m-hafnium(IV) oxide, defect pair of carbon substituting for oxygen and yttrium substituting for hafnium, charge +2, spin 1/2, on the O site with 3 Hf at a mean 2.08 Å, about C1 symmetry, nucleus: Hf with 6 O at 2.06 to 2.22 Å and 1 C at 2.30 Å, 2.3 Å from the atom with the most spin by DD-PBE0 on HSE06 geometries → net spin on the atom (in its Voronoi cell) 0.096 electrons
short-circuited NiAl(001)/Zn$_{0.67}$Mg$_{0.33}$O(0001)/NiAl(001) capacitor with a wurtzite film and Ni-terminated electrodes, 8-cation-plane alloy film, zigzag-chain minority-cation order, CsCl-type NiAl strained to match, abrupt contacts, single-domain state by LDA on r²SCAN+rVV10 geometries (remark: the same calculation in r2SCAN+rVV10 missed its lab check; a band edge is near the Fermi level in r2SCAN+rVV10, so carriers may spill into the film; includes any change in the interface's bonding) → change in the electron barrier on polarization switching (pointing away from the electrode minus toward it) -0.39 eV
Cu(110) with no preadsorbed species, band of the symmetric C-H stretch of CH3 bonded to N (2 modes per cell) at the reacting site after the step SiMe3(NMe2) → SiMe3* + NMe2*, slab model with a cell area of 1.1 nm² by rev-vdW-DF2 (remark: such values missed their lab check in r2SCAN+rVV10; the product may have lower forms) → harmonic wavenumber (intensity-weighted mean) 2865 cm-1
reaction EtCpH* → (EtCp)* + H* on Ni/Si-terminated NiSi(111) precovered with 1.9 (EtCp) per nm², 1.54 nm² cell, EtCpH: 1-ethylcyclopentadiene by harmonic transition-state theory on optB88-vdW//rev-vdW-DF2 (remark: the same calculation in rev-vdW-DF2 missed its lab check on clean surfaces' barriers; any barrier to entering the layer is left out) → log10 of the reaction probability per collision from the gas (300 °C, if the layer doesn't block it) 0.0
AlN(10-10), with one NH2 on each top Al and one H on each top N, Al atom (in C3H10AlN2O; bonded to O and N, and to 3 N of the surface) of the adsorbed product of the step N-AlMe(OiPr)* + N2H4 → N-Al(OiPr)(NHNH2)* + CH4 (earlier: AlMe2(OiPr) monomer binds at N-H and loses Me as CH4), coverage 1.08 per nm² by HSE06 ΔSCF on r²SCAN+rVV10 geometries (remark: its lab check passed, but had no case like this; the product may have lower forms) → core-level Al 2p3/2 binding-energy shift (relative to the substrate's own line) 0.24 eV
individual Cr atom on an uncovered RuAl(110) substrate by rev-vdW-DF2 (remark: the same calculation in r2SCAN+rVV10 missed its lab check on metal adatoms) → adsorption energy from the free atom (negative if bound) -3.355 eV
amorphous oxide with a metal composition of In:Ga:Zn = 1:1:4, O atom (bonded to 1 In, 1 Ga and 1 Zn; 2.84 Å from the defect) at interstitial H (charge -1; as H on metal; nearest metals Zn at 1.6 Å, Zn at 1.7 Å, Ga at 3.0 Å, Ga at 3.1 Å and Zn at 3.6 Å) by DFT (r2SCAN) (remark: such values missed their lab check; a learned potential made the glass; usually not the lowest form at this charge) → quadrupole coupling C_Q of ¹⁷O 4.31 MHz, field-gradient asymmetry η 0.46
isolated Co adatom at the B-type step (triangular microfacet) on Zr(0001) by transition-state theory on RPBE with PBEsol's prefactor (remark: the same calculation in r2SCAN+rVV10 missed its lab check on barriers; the program warned about an electronic state; functionals disagree on its spin; the slab's magnetism may be an artefact) → rate per path of descending the step by a hop (25 °C) 1.1e-10 s⁻¹, rate per path of descending the step by a hop (100 °C) 3.4e-06 s⁻¹, rate per path of descending the step by a hop (250 °C) 0.48 s⁻¹, rate per path of descending the step by a hop (400 °C) 340 s⁻¹
a-In-Ga-O (cation ratio In:Ga = 1:1), O atom (neighbours Ga at 1.96 Å (which has 4 O), Ga at 2.00 Å (4 O), In at 2.15 Å (5 O), In at 2.23 Å (6 O); 2.98 Å from the defect) at an O vacancy (charge +2; the missing O was bonded to 1 In and 2 Ga; nearest metals In at 2.2 Å, Ga at 2.4 Å, Ga at 2.8 Å, In at 2.9 Å and In at 3.4 Å) by r²SCAN with a full core hole (remark: such values missed their lab check; a learned potential made the glass; includes a lasting rearrangement of the glass) → shift of the onset of the O K-edge absorption (relative to the same atom without the defect) 0.46 eV, shift of the centroid of the O K-edge absorption (relative to the same atom without the defect) 0.14 eV
zincblende gallium monoarsenide, manganese substituting for gallium, charge 0, spin 2, about C3v symmetry, nucleus: Ga with 4 As at 2.44 to 2.46 Å, 4.01 Å from the atom with the most spin, mean of 3 alike by hybrid DFT (HSE06) → net spin on the atom (in its Voronoi cell) 0.008 electrons, net s spin on the atom (in its PAW sphere) 0.005 electrons, net p spin on the atom (in its PAW sphere) 0.004 electrons, net d spin on the atom (in its PAW sphere) -0.004 electrons
SiHCl$_{3}$* → SiCl$_{3}$* + H* over Si-terminated NbSi$_{2}$(10-12) in the presence of 3.9 CH$_{3}$O per nm², periodic surface cell of 1.53 square nanometres by harmonic transition-state theory on r²SCAN+rVV10//rev-vdW-DF2 (remark: the same calculation in rev-vdW-DF2 missed its lab check on clean surfaces' barriers; the saddle is mainly another motion than the bond's breaking; may be too fast, as any rise to the separated fragments isn't counted) → log10 of the reaction probability per collision from the gas (300 °C, if the layer doesn't block it) -2.2
Si0.5Ge0.5(100), with OH on each dimer's Si and H on its Ge, on alternate sides of the row, surface Si atom (bonded to O and 2 Si, and to F of the adsorbate; 1.5 Å below the adsorbate-free surface's top heavy atom) beside reacted NF3 (split into F2N (on Ge) and F (on Si)), coverage 0.82 per nm² by HSE06 ΔSCF on r²SCAN+rVV10 geometries (remark: one random arrangement of the alloy; other products may be lower) → core-level Si 2p3/2 binding energy (from the vacuum level of the adsorbate-free surface, calibrated to one measured line) 105.52 eV, core-level Si 2p3/2 binding-energy shift (relative to the substrate's own line) 1.78 eV
rutile SnO2 [P42/mnm], Zr on Sn's site, in its lowest form at each charge by DFT (r2SCAN) (remark: not checked against measurements) → relaxation volume (charge 0) 2.7 Å³, slope of the formation energy with tensile biaxial strain in the (001) plane (charge 0) -36 meV/%, slope of the formation energy with tensile strain under uniaxial stress along [100] (charge 0) -7 meV/%
a-In-Zn-O (cation ratio In:Zn = 2:1), O atom (bonded to 4 In; 3.22 Å from the defect) at interstitial H (charge -1; as a hydroxyl; nearest metals Zn at 2.5 Å, In at 2.5 Å, Zn at 2.5 Å, In at 2.9 Å and Zn at 3.1 Å) by LAK on r²SCAN geometries (remark: such values missed their lab check; a learned potential made the glass; it may ionize in a larger cell; metals trap two of the electrons, and in HSE06 such forms are almost never as stable as charge +1) → quadrupole coupling C_Q of ¹⁷O -2.24 MHz
α-cristobalite SiO$_{2}$(101) surface with 4.9 single silanol groups per nm², band of the O-H stretch of hydrogen-bonded OH bonded to Si (one mode per cell) at the reacting site before the step Hf-O-H* + Hf(NMe2)4 → Hf-O-Hf(NMe2)3* + HNMe2 (earlier: HfCl4 binds at O-H and loses Cl as HCl, then H2O replaces the grafted group's Cl with OH, releasing HCl (three times)), slab model with a cell area of 1.6 nm² by DFT-PBEsol (remark: such values missed their lab check in r2SCAN+rVV10) → harmonic wavenumber 3110 cm-1
pentatitanium trisilicide (Ti$_{5}$Si$_{3}$) [P6$_{3}$/mcm], Ga$_{i}$ diffusion by optB86b-vdW on r²SCAN geometries (remark: not checked against measurements) → migration barrier (along [001]) 1.90 eV, upper bound on the migration barrier (in all three dimensions) 4.49 eV, solution energy at the highest saddle (against bulk Ga) 2.27 eV, energy of the true interstitial above the lowest form, where it takes a host atom's site 0.17 eV, migration barrier as a true interstitial, never resting on a host atom's site 1.73 eV
one F atom on free-standing single-layer 1H-MoS$_{2}$ bearing one top-face O-for-S substitution by rev-vdW-DF2 on r²SCAN+rVV10 geometries (remark: barely checked against measurements) → energy relative to an adatom on the pristine sheet (at its deepest site) 0.00 eV
anatase TiO$_{2}$ (I41/amd) doped with Sn on 1.56% of the Ti sites (4.6×10²⁰ cm⁻³), neutral dopants arranged periodically, fixed undoped r2SCAN cell, without spin-orbit interaction by LAK on r²SCAN geometries (remark: the same calculation in HSE06 missed its lab check) → calculated change in the band gap on doping (between the host-like band edges) 0.029 eV
sixfold-coordinated site on GaF$_{3}$(01-12), reaction Ga(OCH3)2* + F* + CH3OH(g) → Ga(OCH3)3* + HF(g) at a top Ga atom (originally bonded to 6 F), in-plane supercell area: 2.01 nm2 by rev-vdW-DF2//r²SCAN+rVV10 (remark: not checked against measurements; a state may be metastable) → reaction energy of the ligand's uptake 0.34 eV
β-gallium sesquioxide [C2/m], manganese substituting for gallium, charge -1, spin 5/2, on the Ga site with 6 O at a mean 2.00 Å, about Cs symmetry, nucleus: Mn with 6 O at 2.06 to 2.25 Å, part of the defect and with the most spin by PBEsol on HSE06 geometries (remark: transition-metal guests' couplings missed their lab check; the orbital term is left out, and may be large) → isotropic ⁵⁵Mn hyperfine coupling a -129 MHz, axial ⁵⁵Mn hyperfine coupling b (A∥ = a + 2b) -0.14 MHz
gas-phase dissociative electron attachment e⁻ + W(CO)5(SMe2) → W(CO)5⁻ + Me2S by B2GP-PLYP-D3(BJ)//ωB97X-D3(BJ) (remark: not checked against measurements) → thermochemical threshold energy at 0 K -0.33 eV
O interstitial near the SiO$_{2}$–Si(110) interface, 1.7 Å deep in the Si from interface 1, bonds to 2 Si at charge 0 vs. 2 Si at charge -2 by HISS (remark: one site in one model; its rebonding leaves an atom further out short of a bond; the defect moves or rebonds away from this site; its depth differs with its charge; the same calculation in HSE06 missed its lab check) → effective correlation energy U (charge -1) -3.10 eV
S-covered TiN(100) at a coverage of 5.6 S atoms/nm², starting from the clean surface, in-plane supercell area: 0.71 nm2 by RPBE//r²SCAN+rVV10 (remark: a rebuilt layer, which a real surface needn't reach) → work function 5.72 eV, change in work function from the unmodified surface 3.09 eV
Ru(0001) with no preadsorbed species, band of the in-plane vibration of H bonded to three Ru (the higher in wavenumber of 2 such; one mode per cell) at the reacting site before the step NMe2* + H* → HNMe2 (earlier: HNMe2 dissociates at a bond to H), slab model with a cell area of 1.0 nm² by rev-vdW-DF2 (remark: not checked against measurements) → infrared intensity (per cell, field normal to the surface) 0.2 km/mol
TS of the protolysis Mo(CH$_{2}$CHCH$_{2}$)$_{4}$(g) + HI(g) → Mo(CH$_{2}$CHCH$_{2}$)$_{3}$I(g) + CH$_{3}$CHCH$_{2}$(g), reaction step 1 of 2 on the singlet potential energy surface by ωB97X-D3(BJ) → H-C distance (bond that the reaction forms) 1.33 Å, H-C Mayer bond order (bond that the reaction forms) 0.46
gaseous Cu(HCOO)(dmap), dmap: 1-dimethylamino-2-propoxide by ωB97X-D3(BJ) → dipole moment 5.61 D
aqueous-phase attack of the H$_{2}$PO$_{4}$⁻ ion that cleaves the Si–N bond of Si(NHSiH$_{3}$)(NH$_{2}$)$_{2}$-NH$_{2}$ (a cluster representing silicon nitride), 3 additional explicit water molecules, 1 M etchant, associative mechanism by ωB97M-V/C-PCM//B3LYP-D4 (remark: this method missed its lab check; the change with temperature is unreliable; ωB97M-V's Si-N barriers are far below those from measured etch rates) → log10 of the Eyring rate per bond in s⁻¹ (80 °C, 1 mol/L of etchant) 5.3, log10 of the Eyring rate per bond in s⁻¹ (160 °C, 1 mol/L of etchant) 4.8
amorphous In-Ga-Zn oxide (In:Ga:Zn = 2:1:3), O atom (bonded to 1 In, 1 Ga and 2 Zn; 3.22 Å from the defect) at an O vacancy holding one H (charge -1; as H on metal; the missing O was bonded to 2 In, 1 Ga and 1 Zn; nearest metals In at 2.0 Å, In at 2.2 Å, Zn at 2.5 Å, Ga at 3.0 Å and Zn at 3.1 Å) by DFT (r2SCAN) (remark: such values missed their lab check; a learned potential made the glass; metals trap two of the electrons, and in HSE06 such forms are almost never as stable as charge +1) → quadrupole coupling C_Q of ¹⁷O -3.28 MHz, field-gradient asymmetry η 0.35
amorphous Ga-Zn oxide (Ga:Zn = 1:2), Zn atom (bonded to 4 O; 2.49 Å from the defect) at interstitial H (charge +1; as a hydroxyl; nearest metals Zn at 2.5 Å, Zn at 2.5 Å, Zn at 2.5 Å, Zn at 2.8 Å and Zn at 2.8 Å) by DFT (r2SCAN) (remark: such values missed their lab check; a learned potential made the glass) → quadrupole coupling C_Q of ⁶⁷Zn 18.2 MHz, field-gradient asymmetry η 0.74
amorphous oxide with a metal composition of In:Ga:Zn = 4:1:1, O atom (bonded to 1 In, 1 Ga and 1 Zn; to 2 In, 1 Ga and 1 Zn without the defect; 3.31 Å from the defect) at an O vacancy holding one H (charge -1; as H on metal; the missing O was bonded to 4 In; nearest metals In at 1.8 Å, In at 2.1 Å, In at 2.5 Å, In at 2.5 Å and Ga at 3.4 Å) by DFT (r2SCAN) (remark: not checked against measurements; a learned potential made the glass; it may ionize in a larger cell; metals trap two of the electrons, and in HSE06 such forms are almost never as stable as charge +1; without the cell's charged background, about 0.2 eV higher per unit of positive charge; with the core hole its sign may differ) → initial-state O 1s binding-energy shift (relative to its element's mean in the defect-free film) -0.24 eV, initial-state O 1s binding-energy shift (relative to the same atom without the defect) -0.23 eV
clean InN(0001) 2x2, In adatom model, reaction GeH4(g) → GeH3* + H* (dissociative adsorption; GeH3 goes to the In rest atom and H to the In adatom) at an adatom and the nearest rest atom (bare In and bare In), 1.30 nm² simulation cell by r²SCAN+rVV10 → Ge-In distance at the transition state (a bond that the reaction forms) 2.86 Å, H-In distance at the transition state (a bond that the reaction forms) 2.28 Å, Ge-H distance at the transition state (a bond that the reaction breaks) 1.78 Å, lower bound on the transition state's imaginary frequency 585 cm-1
additional potassium atom in the amorphous ZnSnO$_{3}$ matrix, q = +1, ensemble mean over amorphous models, lowest-energy site in each by DFT (r2SCAN) (remark: this method missed its lab check; a learned potential made the glass) → distance from K to its nearest atom 2.46 Å